Calculated properties

- pristine β-Ga₂O₃(010), Ga atom (in C4H10Ga; bonded to 2 C, and to 2 O of the surface) of reacted GaEt3 (split into C4H10Ga (on O) and C2H5 (on Ga)), coverage 0.73 × 10¹⁴ cm⁻²: HSE06 ΔSCF on r2SCAN+rVV10 geometries (remark: its lab check passed, but had no case like this; the surface is metastable, as it has a lower form; its calibration, in a metal, may not carry over; other products may be lower) core-level Ga 2p3/2 binding energy (from the vacuum level of the adsorbate-free surface, calibrated to one measured line) 1122.91 eV